Ga₃La₃Ni₂ (P6̄2m) was studied in r2SCAN meta-GGA, where its width of hyperbolic range equals 0.00 eV and its mean interband ε2 from 800 to 2500 nm equals 49. Within r2SCAN meta-GGA, Au₄PdZn₅ (P4/mmm) is found to have a width of hyperbolic range of 0.00 eV and a mean interband ε2 from 800 to 2500 nm of 20. Within r2SCAN meta-GGA, In7Ga2Bi2 (C2/m) is found to have a width of hyperbolic range of 0.00 eV and a mean interband ε2 from 800 to 2500 nm of 96. PrCu4Al8 (I4/mmm) was studied in r2SCAN meta-GGA, where its width of hyperbolic range equals 0.00 eV and its mean interband ε2 from 800 to 2500 nm equals 56. Within r2SCAN+rVV10, AsSe₄Sn (C2/m) is found to have a width of hyperbolic range of 0.32 eV and a mean interband ε2 from 800 to 2500 nm of 6.4. Within r2SCAN meta-GGA, Al₂La₈Ru (C2/m) is found to have a width of hyperbolic range of 0.00 eV and a mean interband ε2 from 800 to 2500 nm of 47. CuIn₃Sn (C2/m) was studied in r2SCAN meta-GGA, where its width of hyperbolic range equals 0.00 eV and its mean interband ε2 from 800 to 2500 nm equals 79. Mg₆PdZn₅ (P2/m) was studied in r2SCAN meta-GGA, where its width of hyperbolic range equals 0.00 eV and its mean interband ε2 from 800 to 2500 nm equals 65. NbSnZr (I4/mmm) was studied in r2SCAN meta-GGA, where its width of hyperbolic range equals 0.00 eV and its mean interband ε2 from 800 to 2500 nm equals 34. Within r2SCAN meta-GGA, Pt5GaAl2 (Pbam) is found to have a width of hyperbolic range of 0.00 eV and a mean interband ε2 from 800 to 2500 nm of 30. Within r2SCAN+rVV10, Bi₂Sn₅Y₃ (Cmmm) is found to have a width of hyperbolic range of 0.00 eV and a mean interband ε2 from 800 to 2500 nm of 57. AgTe₅ (Cmcm) was studied in r2SCAN+rVV10, where its width of hyperbolic range equals 0.00 eV and its mean interband ε2 from 800 to 2500 nm equals 62. Ba₆Pt₂S (R3̄) was studied in r2SCAN meta-GGA, where its width of hyperbolic range equals 0.00 eV and its mean interband ε2 from 800 to 2500 nm equals 15. InLa₂Mg (Pmmm) was studied in r2SCAN meta-GGA, where its width of hyperbolic range equals 0.00 eV and its mean interband ε2 from 800 to 2500 nm equals 39. Ga₅Mg₄Zn₂ (P2/m) was studied in r2SCAN meta-GGA, where its width of hyperbolic range equals 0.00 eV and its mean interband ε2 from 800 to 2500 nm equals 68. Within r2SCAN meta-GGA, C₂Hf₄S (R3̄m) is found to have a width of hyperbolic range of 0.00 eV and a mean interband ε2 from 800 to 2500 nm of 25. Ag₅In₅Mg₂ (Pmmm) was studied in r2SCAN meta-GGA, where its width of hyperbolic range equals 0.00 eV and its mean interband ε2 from 800 to 2500 nm equals 49. Within r2SCAN meta-GGA, LaPd₅ (P6/mmm) is found to have a width of hyperbolic range of 0.00 eV and a mean interband ε2 from 800 to 2500 nm of 31. Within r2SCAN meta-GGA, TiZr (Pmma) is found to have a width of hyperbolic range of 0.00 eV and a mean interband ε2 from 800 to 2500 nm of 47. Sc₃Y₂ (I4/mmm) was studied in r2SCAN meta-GGA, where its width of hyperbolic range equals 0.00 eV and its mean interband ε2 from 800 to 2500 nm equals 33. Mg2Hf2Zr (I4/mmm) was studied in r2SCAN meta-GGA, where its width of hyperbolic range equals 0.00 eV and its mean interband ε2 from 800 to 2500 nm equals 46. Pt7AuBi2Sb2 (I4/mmm) was studied in r2SCAN meta-GGA, where its width of hyperbolic range equals 0.00 eV and its mean interband ε2 from 800 to 2500 nm equals 49. Within r2SCAN meta-GGA, Sc2Cu3 (Fdd2) is found to have a width of hyperbolic range of 0.00 eV and a mean interband ε2 from 800 to 2500 nm of 55. Au₅BiCa₆ (Cmmm) was studied in r2SCAN meta-GGA, where its width of hyperbolic range equals 0.00 eV and its mean interband ε2 from 800 to 2500 nm equals 30.